[BEEF-vdW] monoclinic InGa3Al2P6 (C2): calculated smallest direct gap = 1.737 eV
[r2SCAN+rVV10] monoclinic Ca2Ir2InSn3 (Cm), neutral native tin interstitial, vs. pure elements, 32 atoms/cell: defect formation energy = 2.91 eV
[PBEsol] hexagonal Sc2ZnAl3 (P63/mmc): energy of formation = -0.47 eV/atom
[r2SCAN+rVV10] trigonal Sn2NiF6 (P-3), two-dimensional (2D) nanosheet, number of layers: 1: mean distance to the nearest neighbour = 2.064 Å, height between the outermost atoms = 1.754 Å, lattice constant a = 5.817 Å
[PBEsol+D3] tetragonal RbKMgH4 (I4mm), neutral potassium on the rubidium site, 63-atom simulation cell: calculated widest gap near the Fermi level = 3.241 eV, calculated gap between filled and empty levels = 3.241 eV
[HSE06] hexagonal Sc2HfZn6(10-10) (P6/mmm), 19.3 Å thick layer: work function = 4.12 eV
[r2SCAN] tetragonal MgInAl(100) (P4/nmm), 6.2 Å thick layer: mean distance to the nearest neighbour = 2.932 Å, distance between the film's outermost nuclei = 5.114 Å, shortest distance between two atoms = 2.818 Å
[PBEsol] monoclinic NiCo2Se4(010) (C2/m), 8.9 Å thick layer: density of states within about 0.2 eV of the Fermi level = 0.686 states/eV per atom
[HSE06] rhombohedral YSc4CuS8 (R3m): calculated widest gap near the Fermi level = 2.124 eV, calculated gap between filled and empty levels = 2.124 eV
[PBEsol] tetragonal ScAlN2 (P-4m2): elastic Debye temperature = 602.0 K
[PBEsol] Ga2AlSb3 (P63mc), (10-10) surface, 11.2 Å film: electron affinity = 4.16 eV
[r2SCAN+D3(BJ)-ATM] CaCO3-IIIb (P-1), neutral vacancy on the carbon sublattice (site 2 of 2), vs. pure elements, 40 atoms/cell (remark: doubtful: it includes the strain energy of another functional's geometry): defect formation energy = 6.77 eV